Within PET-MAD-S 1.6 (machine-learned potential), YLa₂Al₂ (Cmmm) (remark: doubtful: it relaxed to a cell whose proportions differ from the given one's by over 8%; without LO-TO splitting) is found to have a maximum zone-center phonon frequency (no LO-TO splitting) of 311 1/cm.

CuBiZrS4 (Imma) (at 2 GPa) was studied in r2SCAN+SOC, where its average volume per atom equals 21.8 Å³ per atom.